Simulation summary

FeCo2, (001) film, about 8 Å thick ({0001} on the underlying hexagonal axes) by optB88-vdW => density of electronic states g(E) within roughly 0.2 eV on either side of the Fermi level 1.044 states/eV per atom, spin polarization near the Fermi level -56.24 %, max. atomic spin moment ms 2.757 μB